First-principles data

tetragonal BiGa2S4 (P4/nnc, no. 126), temperature: 300 by Boltzmann equation in PET-MAD, on a structure that the potential relaxed and DFT didn't → average lattice thermal conductivity at 300 K from the Boltzmann transport equation with a machine-learned potential 4.08 W m-1 K-1, isotopically pure mean κL at 300 K (MLIP, BTE) 4.15 W m-1 K-1, MLIP-predicted mean relative line width of the phonon modes at 300 K from the Peierls-Boltzmann equation 1.91 %, coherence (tunnelling) conductivity normalised to total κL at 300 K (BTE, MLIP force constants) 4.60 %, 4ph share of the total scattering rate of heat-carrying phonons at 300 K (phonon BTE with an ML potential) 8.7 %, Λ50 at 300 K (phonon BTE, MLIP) 46.8 nm
AgInTe2 (I-42d), temperature: 300 by Boltzmann equation in PET-MAD, on a structure that the potential relaxed and DFT didn't → average lattice thermal conductivity at 300 K from the Boltzmann transport equation with a machine-learned potential 1.74 W m-1 K-1, κph at 300 K along the most thermally conductive direction, from the BTE using a machine learning potential (MLP) 1.78 W m-1 K-1, lattice thermal conductivity along the least conductive direction at 300 K (BTE, machine-learned potential) 1.72 W m-1 K-1, highest-to-lowest directional ratio of lattice thermal conductivity κl at 300 K obtained by solving the BTE with a machine learning potential (MLP) 1.03, isotopically pure mean κL at 300 K (MLIP, BTE) 1.74 W m-1 K-1, MLIP-predicted mean relative line width of the phonon modes at 300 K from the Peierls-Boltzmann equation 5.70 % [experiment: thermal conductivity 1.55 W/(m K) (chalcopyrite)]
rhombohedral SrNi4O8 (R-3m, no. 166), temperature: 300 by Boltzmann equation in PET-OMat, on a structure that the potential relaxed and DFT didn't (remark: without scattering by spins) → average lattice thermal conductivity at 300 K from the Boltzmann transport equation with a machine-learned potential 6.14 W m-1 K-1, κph at 300 K along the most thermally conductive direction, from the BTE using a machine learning potential (MLP) 7.30 W m-1 K-1, lattice thermal conductivity along the least conductive direction at 300 K (BTE, machine-learned potential) 3.82 W m-1 K-1, highest-to-lowest directional ratio of lattice thermal conductivity κl at 300 K obtained by solving the BTE with a machine learning potential (MLP) 1.91, isotopically pure mean κL at 300 K (MLIP, BTE) 6.23 W m-1 K-1, κ_lat (a axis, 300 K, MLIP-BTE) 7.30 W m-1 K-1
cubic Sc3GaO6 (Ia-3, no. 206), temperature: 300 by Boltzmann equation in PET-MAD, on a structure that the potential relaxed and DFT didn't → average lattice thermal conductivity at 300 K from the Boltzmann transport equation with a machine-learned potential 5.98 W m-1 K-1, κph at 300 K along the most thermally conductive direction, from the BTE using a machine learning potential (MLP) 5.98 W m-1 K-1, lattice thermal conductivity along the least conductive direction at 300 K (BTE, machine-learned potential) 5.98 W m-1 K-1, highest-to-lowest directional ratio of lattice thermal conductivity κl at 300 K obtained by solving the BTE with a machine learning potential (MLP) 1.00, isotopically pure mean κL at 300 K (MLIP, BTE) 5.99 W m-1 K-1, MLIP-predicted mean relative line width of the phonon modes at 300 K from the Peierls-Boltzmann equation 2.23 %